Simulation summary

Compound, Space group, Case, Theory, Remark, CBM effective mass [m0]
AgC4N3, Ima2, -0.8% biaxial strain in the (010) plane, r2SCAN+D3(BJ), doubtful, 3.48
PbB2SnO6, R-3, -, hybrid DFT (HSE06), -, 0.51
chalcopyrite cadmium silicon arsenide, -, +2% [001] uniaxial strain, hybrid DFT (HSE06), -, 0.08
CaAg2S2, P-3m1, at a pressure of 5 GPa, DFT-PBEsol, -, 0.17
MgZnNa4Si2Se8, Amm2, -, DFT-PBEsol, -, 0.21
C6F4I2, P2_1/c, "biaxial ε_∥ = -2%, (001) plane", rVV10, -, 0.63
SnGeSi6, I-4, -1.2% biaxial strain in the (100) plane, TASK, -, 0.27
Li3AgSc4Se8, P-3m1, -, mBEEF, -, 0.60
Cd3SnTe3S, Cm, -, DFT (r2SCAN), -, 0.34
C2Cl2FNS, P212121, -, DFT (LDA), doubtful: the differences between the cells may be largely numerical noise or rounding, 3.11
C10H8As3O6V, C2, -, rev-vdW-DF2, -, 1.03
Sn4TeS7, P3m1, +1.5% biaxial strain in the (0001) plane, r2SCAN+rVV10, -, 0.45
ZrSnSi2O8, I-4, "+3% biaxial strain in the (001) plane, other dimensions held", mBJ, -, 0.58
LaHfBiO6, P312, -, hybrid DFT (HSE06), -, 0.58
K4Li2AlGaP4, I222, at a pressure of 8 GPa, DFT-PBEsol, -, 0.61
C4H10S, P1, -, r2SCAN+D3(BJ), -, 1.01
C22H8NiO6S12, P2_1/c, -, DFT (LDA), doubtful, 1.78
carbonyl sulfide, R3m, "biaxial ε_∥ = +2%, (10-10) plane", rev-vdW-DF2, doubtful, 2.01
bismuth oxyiodide, -, freestanding sheet, DFT (r2SCAN), -, 0.20
BeHg2Zn2Se5, R3m, -, r2SCAN+rVV10, -, 0.07
MgHgZnTe3, Imm2, [010]–[001] shear strain: +5.4%, hybrid DFT (HSE06), -, 0.11
Ba3SnS4, P4/mmm, -, DFT (LDA), -, 0.22
CsK2TlCl4, P2/m, +1% biaxial strain in the (010) plane, DFT (r2SCAN), -, 0.72
CaSrPBr, R3m, -, DFT (r2SCAN), -, 0.47